First-principles data

| Formula | Space group | Case | Theory | Remark | Volume [Å³ per atom] |
|---|---|---|---|---|---|
| MoNa2F6 | P-31m, trigonal | - | r²SCAN | doubtful | 13.2 |
| Zr2IrRu3 | R-3m | -0.75% biaxial strain in the (0001) plane | r²SCAN | - | 16.4 |
| Ru5TaSi4 | P4/mmm, tetragonal | - | r²SCAN | - | 13.0 |
| Ni4P2O9 | Pnma, orthorhombic | - | GGA-PBEsol | doubtful | 11.0 |